{"compound": "HfZrIr2Co2In2", "space_group": "P-4m2", "system": "-1.6% biaxial strain in the (001) plane", "method": "DFT (LDA)", "remark": "doubtful", "mean atomic volume [Å³ per atom]": 15.5}
{"compound": "Cl", "space_group": "Cmce", "method": "DD-RSH-CAM", "calculated E_g (direct) [eV]": 6.620}
{"compound": "HfZrMoTe6", "space_group": "P3m1", "method": "DFT-HSE06", "calculated E_gap [eV]": 0.00}
{"compound": "WMoO6", "space_group": "R3m", "system": "-1.5% biaxial strain in the (0001) plane", "method": "DFT-HSE06", "remark": "doubtful", "m_h* (harmonic average over directions) [m0]": 1.565}